First-principles data

trigonal PbAgSeBr in P3m1, no. 156 by DFT (r2SCAN) => theoretical density 6.54 g/cc, ΔE vs. competing phases 49 meV per atom, energy of cohesion 2.95 eV per atom